Computed values

DFT-PBEsol gives the band of the O-H stretch of weakly hydrogen-bonded OH bonded to Si (one mode per cell) at the reacting site before the step Zn-O-H* + Hf(NMe2)4 → Zn-O-Hf(NMe2)3* + HNMe2 (earlier: ZnMe2 binds at O-H and loses Me as CH4, then H2O replaces the grafted group's Me with OH, releasing CH4) on (101) surface of α-cristobalite SiO2 with 4.9 Q³ silanols/nm² (1.6 nm² surface cell) an average length of the stretching bonds of 0.985 angstrom.